PBEsol run on ScZr2Al6 [P6/mmm] finished: lowest optical phonon at the zone centre (negative if imaginary) = 131.6 cm⁻¹